r2SCAN meta-GGA run on am-InGaZnO4, O atom (bonded to 2 Ga and 1 Zn; 3.58 Å from the defect) at an O vacancy holding two H (charge 0; as two H on metals; the missing O was bonded to 3 In and 1 Zn; nearest metals In at 2.1 Å, In at 2.3 Å, Zn at 2.3 Å, In at 2.4 Å and Zn at 2.9 Å) (remark: such values missed their lab check; a learned potential made the glass; includes a lasting rearrangement of the glass) finished: ¹⁷O quadrupolar coupling constant C_Q = 3.94 MHz, EFG asymmetry parameter η = 0.68
r2SCAN meta-GGA run on amorphous oxide with a metal composition of In:Ga:Zn = 2:2:1, O atom (of a hydroxyl; neighbours In at 2.20 Å (which has 5 O), In at 2.32 Å (4 O), In at 2.33 Å (6 O); H at 1.021 Å; 1.02 Å from the defect) at interstitial H (charge -1; as a hydroxyl; nearest metals In at 2.5 Å, In at 2.7 Å, Ga at 2.8 Å, In at 2.8 Å and In at 2.9 Å) (remark: such values missed their lab check; a learned potential made the glass; metals trap two of the electrons, and in HSE06 such forms are almost never as stable as charge +1; the sign means little, as η is near 1) finished: ¹⁷O quadrupolar coupling constant C_Q = 3.04 MHz, EFG asymmetry parameter η = 0.93
r2SCAN meta-GGA run on non-crystalline In-Ga oxide of metal composition In:Ga = 2:1, O atom (bonded to 1 In and 3 Ga; 3.82 Å from the defect) at an O vacancy (charge +2; the missing O was bonded to 3 In and 1 Ga; nearest metals In at 2.1 Å, Ga at 2.1 Å, In at 2.4 Å, In at 2.7 Å and Ga at 3.1 Å) (remark: such values missed their lab check; a learned potential made the glass) finished: ¹⁷O quadrupolar coupling constant C_Q = -2.71 MHz, EFG asymmetry parameter η = 0.66
r2SCAN meta-GGA run on amorphous oxide with a metal composition of In:Ga:Zn = 2:1:1, O atom (bonded to 1 In, 2 Ga and 1 Zn at 1.85 to 2.24 Å), undefected host, quenched structure no. 2 (remark: such values missed their lab check; a learned potential made the glass) finished: ¹⁷O quadrupolar coupling constant C_Q = 2.77 MHz, EFG asymmetry parameter η = 0.66
LAK on r2SCAN geometries run on amorphous Ga-Zn oxide (Ga:Zn = 2:1), O atom (bonded to 2 Ga and 1 Zn; 2.43 Å from the defect) at an O vacancy holding two H (charge 0; as two H on metals; the missing O was bonded to 3 Ga; nearest metals Ga at 1.6 Å, Ga at 2.2 Å, Ga at 3.1 Å, Zn at 3.2 Å and Ga at 3.3 Å) (remark: such values missed their lab check; a learned potential made the glass; the sign means little, as η is near 1) finished: ¹⁷O quadrupolar coupling constant C_Q = 3.27 MHz
r2SCAN meta-GGA run on amorphous oxide with a metal composition of In:Ga:Zn = 1:2:1, O atom (bonded to 2 In and 2 Ga at 2.00 to 2.25 Å), undefected host, quenched structure no. 2 (remark: such values missed their lab check; a learned potential made the glass) finished: ¹⁷O quadrupolar coupling constant C_Q = 3.27 MHz, EFG asymmetry parameter η = 0.26
HSE06 on r2SCAN geometries run on amorphous oxide with a metal composition of In:Ga:Zn = 1:3:6, O atom (bonded to 2 Ga and 2 Zn; 2.63 Å from the defect) at an O vacancy holding one H (charge +1; as H on metal; the missing O was bonded to 1 In, 1 Ga and 2 Zn; nearest metals Ga at 1.9 Å, Zn at 2.0 Å, Zn at 2.4 Å, In at 2.8 Å and Zn at 3.6 Å) (remark: such values missed their lab check; a learned potential made the glass) finished: ¹⁷O quadrupolar coupling constant C_Q = -3.27 MHz
r2SCAN meta-GGA run on non-crystalline In-Ga oxide of metal composition In:Ga = 1:1, O atom (bonded to 2 In and 2 Ga at 1.91 to 2.16 Å), undefected host, quenched structure no. 3 (remark: such values missed their lab check; a learned potential made the glass) finished: ¹⁷O quadrupolar coupling constant C_Q = 2.56 MHz, EFG asymmetry parameter η = 0.32
LAK on r2SCAN geometries run on amorphous oxide with a metal composition of In:Ga:Zn = 10:1:1, O atom (bonded to 2 In, 1 Ga and 1 Zn; 3.81 Å from the defect) at interstitial H (charge -1; as a hydroxyl; nearest metals Zn at 2.5 Å, In at 2.6 Å, In at 2.7 Å, In at 3.4 Å and In at 3.6 Å) (remark: such values missed their lab check; a learned potential made the glass; it may ionize in a larger cell; metals trap two of the electrons, and in HSE06 such forms are almost never as stable as charge +1; includes a lasting rearrangement of the glass) finished: ¹⁷O quadrupolar coupling constant C_Q = 2.55 MHz
HSE06 on r2SCAN geometries run on amorphous oxide with a metal composition of In:Ga:Zn = 5:1:6, O atom (bonded to 1 In and 3 Zn at 1.93 to 2.19 Å), undefected host, quenched structure no. 1 (remark: such values missed their lab check; a learned potential made the glass) finished: ¹⁷O quadrupolar coupling constant C_Q = -2.46 MHz
LAK on r2SCAN geometries run on amorphous oxide with a metal composition of In:Ga:Zn = 2:3:1, O atom (bonded to 1 In, 1 Ga and 1 Zn at 1.83 to 2.12 Å), undefected host, quenched structure no. 2 (remark: such values missed their lab check; a learned potential made the glass) finished: ¹⁷O quadrupolar coupling constant C_Q = 4.49 MHz
LAK on r2SCAN geometries run on amorphous oxide with a metal composition of In:Ga:Zn = 4:2:3, O atom (neighbours In at 2.11 Å (which has 5 O), In at 2.14 Å (6 O), In at 2.18 Å (5 O); 2.56 Å from the defect) at an O vacancy (charge +2; the missing O was bonded to 1 In, 2 Ga and 1 Zn; nearest metals In at 2.2 Å, Ga at 2.2 Å, Ga at 2.4 Å, Zn at 3.1 Å and Ga at 3.2 Å) (remark: such values missed their lab check; a learned potential made the glass; the structure isn't a minimum in HSE06) finished: ¹⁷O quadrupolar coupling constant C_Q = 4.42 MHz, EFG asymmetry parameter η = 0.54